DFT results

1. tetragonal TiSiC₂ (space group P-4m2, tetragonal): LDA (VWN) (remark: doubtful: the gap is so narrow that the bands may be inverted) electron effective mass m* 0.46 m_e
2. MnZn3O4 (space group P-43m): PET-OMat-S (machine-learned potential) cell volume per atom 12.8 Å3/atom